{"formula": "monoclinic ordered InAs0.2Sb0.8", "sg": "Cm", "case": "neutral Sb monovacancy (V_Sb) (site 2 of 4), 30-atom cell, chemical potentials of the pure elements", "xc": "HSE06 hybrid DFT", "remark": "doubtful: it includes the strain energy of another functional's geometry", "formation enthalpy [eV]": 2.83}
{"formula": "monoclinic Ti6Hf2C5", "sg": "Cm", "case": "neutral Ti-on-Hf antisite defect (Ti_Hf) (4-fold site), 26-atom cell, chemical potentials of the pure elements", "xc": "HSE06 hybrid DFT", "remark": "doubtful: it includes the strain energy of another functional's geometry", "formation enthalpy [eV]": -0.09}
{"formula": "orthorhombic AlInAsSb", "sg": "Pmmn", "case": "neutral In-on-As antisite defect (In_As), 32-atom cell, chemical potentials of the pure elements", "xc": "DFT (PBEsol)", "formation enthalpy [eV]": 0.15}
{"formula": "hexagonal GaRh3CaGe", "sg": "P-6m2", "case": "neutral Ca monovacancy (V_Ca), 36-atom cell, chemical potentials of the pure elements", "xc": "r2SCAN meta-GGA", "formation enthalpy [eV]": 4.07}
{"formula": "rhombohedral Al2Ti5CN2", "sg": "R-3m", "case": "neutral N-on-C antisite defect (N_C), 40-atom cell, chemical potentials of the pure elements", "xc": "HSE06 hybrid DFT", "remark": "doubtful: it includes the strain energy of another functional's geometry", "formation enthalpy [eV]": -1.84}
{"formula": "monoclinic PbSrBa2Se4", "sg": "P2/m", "case": "neutral Se monovacancy (V_Se) (next to 3 Ba, 1 Pb and 2 Sr), 32-atom cell, chemical potentials of the pure elements", "xc": "N12", "remark": "doubtful: it includes the strain energy of another functional's geometry", "formation enthalpy [eV]": 3.78}
{"formula": "tetragonal NbZrHf2N4", "sg": "P4/mmm", "case": "neutral Hf monovacancy (V_Hf), 32-atom cell, chemical potentials of the pure elements", "xc": "PET-OMat-S (machine-learned potential)", "formation enthalpy [eV]": 2.31}
{"formula": "In4N3P", "sg": "P3m1", "case": "neutral In vacancy (site 2 of 4), 32-atom cell, from the pure elements", "xc": "DFT-LDA", "remark": "doubtful: it includes the strain energy of another functional's geometry", "formation enthalpy [eV]": 5.02}
{"formula": "Y5Sc3Sb8", "sg": "R-3m", "case": "neutral Sb vacancy (next to 3 Sc and 3 Y), 32-atom cell, from the pure elements", "xc": "vdW-DF-cx", "remark": "doubtful: it includes the strain energy of another functional's geometry", "formation enthalpy [eV]": 3.35}
{"formula": "monoclinic Al2ScB3N6", "sg": "Cm", "case": "neutral B monovacancy (V_B) (site 2 of 3), 36-atom cell, chemical potentials of the pure elements", "xc": "OFR2", "remark": "doubtful: it includes the strain energy of another functional's geometry", "formation enthalpy [eV]": 4.57}
{"formula": "orthorhombic NiPt6Fe5", "sg": "Cmmm", "case": "neutral Fe monovacancy (V_Fe) (site 1 of 3), 36-atom cell, chemical potentials of the pure elements", "xc": "r2SCAN+rVV10", "remark": "doubtful: it includes the strain energy of another functional's geometry", "formation enthalpy [eV]": 1.98}
{"formula": "monoclinic TiZrThO6", "sg": "Cm", "case": "neutral Th monovacancy (V_Th), 36-atom cell, chemical potentials of the pure elements", "xc": "r2SCAN+D3(BJ)-ATM", "formation enthalpy [eV]": 19.52}